DFT results

| formula | system | functional | remark | result |
|---|---|---|---|---|
| a-Si3N4 with 4.3 NH2/nm² and 4.3 NH/nm² | reaction Mo(CO)6 → MoC6O6(NH2)* (in which the surface's Si-N bond parts, with what it took from the surface in brackets) at a full inhibitor layer of butyltrihydroxysilane (bound by Si(nBu)(OH)3 + NH2* → SiC4H11O3* + NH3; 3.4 per nm²), 1.16 nm² cell, gas at 10 Pa | transition-state theory on ωB97M-V//r²SCAN+rVV10 | not checked against measurements; from a constrained structure, not a true saddle; its edge-sharing tetrahedra may be unusually reactive; one patch of a glass that a learned potential made; the final products' energy is unknown; the slab has a lower form; with estimated vibrations | log10 of the net rate per site in s⁻¹, ignoring competing reactions (150 °C) -47.0; log10 of the net rate per site in s⁻¹, ignoring competing reactions (250 °C) -38.1; log10 of the net rate per site in s⁻¹, ignoring competing reactions (350 °C) -32.0 |
| a-SiO2 with an OH site density of 4.1 sites/nm² | reaction [C2H3O2]* + WCl5 → Cl* + [C2H3O2]WCl4 at a full inhibitor layer of acetic acid (bound by AcOH + OH* → C2H3O2* + H2O; 3.4 per nm²), less one molecule per cell,, 1.45 nm² cell, gas at 10 Pa | transition-state theory on optB88-vdW//r²SCAN+rVV10 | not checked against measurements; an unconfirmed saddle; one patch of a glass that a learned potential made; the slab has a lower form; with estimated vibrations | log10 of the net rate per site in s⁻¹, ignoring competing reactions (250 °C) -4.3; log10 of the net rate per site in s⁻¹, ignoring competing reactions (400 °C) -3.5; log10 of the net rate per site in s⁻¹, ignoring competing reactions (550 °C) -3.0 |
| clean W(110) surface | reaction Mo(MeCp)(CO)2(NO) → O* + C8H7MoNO2* (Mo(MeCp)(CO)2(NO) = dicarbonyl(methylcyclopentadienyl)(nitrosyl)molybdenum) at a full inhibitor layer of bis(dimethylamino)dimethylsilane (bound by SiMe2(NMe2)2 → SiC4H12N* + C2H6N*; 1.3 per nm²), 1.48 nm² cell, gas at 10 Pa | transition-state theory on r²SCAN+rVV10 | not checked against measurements; a spectator ligand has slipped on or left its metal; an unconfirmed saddle; the inhibitors move aside, over an unknown barrier; with estimated vibrations | log10 of the net rate per site in s⁻¹, ignoring competing reactions (150 °C) 3.6; log10 of the net rate per site in s⁻¹, ignoring competing reactions (250 °C) 2.0; log10 of the net rate per site in s⁻¹, ignoring competing reactions (350 °C) 0.9 |
| amorphous Ta2O5 with 4.7 OH per nm² | reaction C4H12NOSi* + H2O → C4H13NOSi + OH* at a full inhibitor layer of bis(dimethylamino)dimethylsilane (bound by SiMe2(NMe2)2 + H* → SiC4H12N* + C2H7N; 3.1 per nm²), 1.27 nm² cell, gas at 10 Pa | transition-state theory on r²SCAN+rVV10 | this method missed its lab check on layers' densities and losses; a lower path may exist; one patch of a glass that a learned potential made; the loss may only thin the layer; the products lie above the transition state; the slab has a lower form | log10 of the net rate per site in s⁻¹, ignoring competing reactions (150 °C) -5.6; log10 of the net rate per site in s⁻¹, ignoring competing reactions (250 °C) -3.1; log10 of the net rate per site in s⁻¹, ignoring competing reactions (350 °C) -1.6; log10 of the net rate per site in s⁻¹, ignoring competing reactions (450 °C) -0.7 |
| clean Ru(0001) surface | reaction SiMe2Cl2 → C2H5Cl2Si* + H* (by C-H scission; SiMe2Cl2 = dichlorodimethylsilane), 1.01 nm² cell, gas at 10 Pa | transition-state theory on r²SCAN+rVV10 | this method missed its lab check on sticking probabilities; assumes that the H is carried off | log10 of the net rate per site in s⁻¹, ignoring competing reactions (150 °C) 4.3; log10 of the net rate per site in s⁻¹, ignoring competing reactions (250 °C) 4.2; log10 of the net rate per site in s⁻¹, ignoring competing reactions (350 °C) 3.8; log10 of the net rate per site in s⁻¹, ignoring competing reactions (450 °C) 3.4 |
| a-HfO2 with an OH site density of 6.7 sites/nm² | reaction O-H* + HfCp2Cl2 → O-Hf(C5H5)2Cl* + HCl (HfCp2Cl2 = dichlorobis(cyclopentadienyl)hafnium) at a full inhibitor layer of acetylacetone (enol) (bound by Hacac + OH* → C5H7O2* + H2O; 3.3 per nm²), less one molecule per cell,, 1.19 nm² cell, gas at 10 Pa | transition-state theory on r²SCAN+rVV10 | not checked against measurements; a higher saddle may lie on the way; a spectator ligand has slipped on or left its metal; from a constrained structure, not a true saddle; one patch of a glass that a learned potential made; the true top may be higher; with estimated vibrations | log10 of the net rate per site in s⁻¹, ignoring competing reactions (150 °C) -30.0; log10 of the net rate per site in s⁻¹, ignoring competing reactions (250 °C) -24.3; log10 of the net rate per site in s⁻¹, ignoring competing reactions (350 °C) -20.5 |
| clean Cu(111) surface | reaction MoCl5 → MoCl4* + Cl* at a full inhibitor layer of butylphosphonic acid (bound by BuPO3H2 → PC4H10O3* + ½ H2; 5.4 per nm²), 1.48 nm² cell, gas at 10 Pa | transition-state theory on r²SCAN+rVV10 | not checked against measurements; a higher saddle may lie on the way; a lower path may exist; from a constrained structure, not a true saddle; the adsorbed precursor is ionized, so this holds only at about one per cell; the inhibitors move aside, over an unknown barrier; the product can fall back, so it assumes a further step that takes 1 s; the top may be a constrained point on the way into the layer; with estimated vibrations | log10 of the net rate per site in s⁻¹, ignoring competing reactions (250 °C) -24.3; log10 of the net rate per site in s⁻¹, ignoring competing reactions (400 °C) -21.9; log10 of the net rate per site in s⁻¹, ignoring competing reactions (550 °C) -20.3 |
| clean TiN(100) surface | reaction HexSH → C6H13S* + H* (by S-H scission, on the surface's metal atoms; HexSH = hexanethiol), 1.16 nm² cell, gas at 10 Pa | transition-state theory on r²SCAN+rVV10 | this method missed its lab check on sticking probabilities; a structure isn't fully relaxed; assumes that the H is carried off; crowded by its periodic images; with estimated vibrations | log10 of the net rate per site in s⁻¹, ignoring competing reactions (150 °C) 4.4; log10 of the net rate per site in s⁻¹, ignoring competing reactions (250 °C) 4.3; log10 of the net rate per site in s⁻¹, ignoring competing reactions (350 °C) 4.1; log10 of the net rate per site in s⁻¹, ignoring competing reactions (450 °C) 3.7 |